First-principles data

Cs2RbV3F12 in P-1 | r2SCAN+U | modulus of the rubidium nuclear quadrupole coupling e²Qq/h: 16.2 MHz | Rb NQR frequency ν_NQR (highest line): 8.12 MHz
Mg₃₀CrVO₃₂ in P4/mmm | r2SCAN+U | modulus of the vanadium nuclear quadrupole coupling e²Qq/h: 0.412 MHz | V NQR frequency ν_NQR (highest line): 0.088 MHz
Cs₂PtI₂Br₄ in I4/mmm | r2SCAN+rVV10 | modulus of the iodine nuclear quadrupole coupling e²Qq/h: 1389 MHz | I NQR frequency ν_NQR (highest line): 417 MHz | V_zz at the Br nucleus: 55.7 ×10²¹ V/m² | Br-site field-gradient asymmetry parameter: 0.06 | modulus of the bromine nuclear quadrupole coupling e²Qq/h: 416 MHz | Br NQR frequency ν_NQR (highest line): 208 MHz
MgAg₃ZnGa in P2₁/m | r2SCAN | modulus of the zinc nuclear quadrupole coupling e²Qq/h: 5.54 MHz | Zn NQR frequency ν_NQR (highest line): 1.52 MHz | V_zz at the Ga nucleus: -3.53 ×10²¹ V/m² | Ga-site field-gradient asymmetry parameter: 0.75 | modulus of the gallium nuclear quadrupole coupling e²Qq/h: 14.6 MHz | Ga NQR frequency ν_NQR (highest line): 7.95 MHz